Computed values

ordered PbS0.5Te0.5 (P-1), neutral antisite Te on the Pb sublattice (TePb) (next to 2 S and 4 Te), vs. pure elements, 32 atoms/cell
functional: mBEEF
remark: doubtful: it includes the strain energy of another functional's geometry
E_f: 1.35 eV

Cd6SSe3Te2 (Pm), neutral Cd vacancy defect (VCd) (site 5 of 6), vs. pure elements, 24 atoms/cell
functional: GGA-PBEsol
E_f: 2.90 eV

Mg2ZrRh (F-43m), neutral Mg vacancy defect (VMg) (next to 4 Mg and 4 Zr), vs. pure elements, 32 atoms/cell
functional: AM05
remark: doubtful: it includes the strain energy of another functional's geometry
E_f: -0.99 eV

Al2Si2O7 (P2_1/c), neutral Al vacancy defect (VAl), vs. pure elements, 44 atoms/cell
functional: DFT-LDA
remark: doubtful: it includes the strain energy of another functional's geometry
E_f: 13.22 eV